Crystal & Symmetry & System & Method & Remark & Result \\
\hline
Ga6Hf6NiPd5 & P3 & far configuration & DFT (PBEsol) & - & density of states N(E) averaged over approximately E_F ± 0.4 eV 0.433 states/eV per atom; pair interaction energy E_int (negative values indicate attraction) 0.003 eV \\
CrIr3 & Pm-3m & In substituting for Cr, 1 in 8 & MS-PBEl & - & density of states N(E) averaged over approximately E_F ± 0.4 eV 0.742 states/eV per atom; spin polarization around the Fermi energy 23.25 %; total spin moment m_s of the cell 8.559 μB; maximum local spin moment 2.249 μB \\
NSn3Zr5 & P63/mcm & - & HISS & - & density of states N(E) averaged over approximately E_F ± 0.4 eV 0.390 states/eV per atom \\
Ba3O7Sn2 & Cmmm & - & HSE06 hybrid DFT & - & calculated widest band gap in the vicinity of the Fermi level 3.468 eV; calculated energy gap between occupied and unoccupied states 3.468 eV \\
FeNa2Se2 & Ibam & Ga-for-Fe substitution (Ga_Fe), substitution level 1/6 & MN15-L & not the ground state & total spin moment m_s of the cell 19 μB; maximum local spin moment 3.485 μB \\
AuMg3Pd & Cmcm & (010) surface plane, 7.9 Å thick film & DFT-LDA & doubtful: it includes the strain energy of another functional's geometry & γ_surf 0.88 J/m2 \\
NiAuSnSb & P3m1 & (11-20) surface, 4.1 Å film & r2SCAN meta-GGA & - & γ_surf 0.70 J/m2 \\
I5KNa4 & Immm & (100) surface plane, 6.9 Å thick film & r2SCAN+D3(BJ)-ATM & - & calculated energy band gap 3.63 eV \\